| crystal | system | functional | remark | core-level C 1s binding-energy shift (relative to C bonded to H and 2 C in gaseous SiPh(OMe)3, a mean over 5 such atoms) [eV] | initial-state part of the C 1s shift (relative to C bonded to H and 2 C in gaseous SiPh(OMe)3, a mean over 5 such atoms) [eV] | final-state (screening) part of the C 1s shift (relative to C bonded to H and 2 C in gaseous SiPh(OMe)3, a mean over 5 such atoms) [eV] |
|---|---|---|---|---|---|---|
| SiO2 (amorphous, 4.1 surface OH per nm²) | C atom (in a molecule with no bond to the surface; bonded to H and 2 C; one of 5 alike) of intact adsorbed SiPh(OMe)3, at a coverage of 0.69/nm² | r2SCAN ΔSCF on r2SCAN+rVV10 geometries | not checked against measurements; one small patch, and a learned potential made the glass; the surface is metastable, as it has a lower form | -0.51 | 0.28 | -0.79 |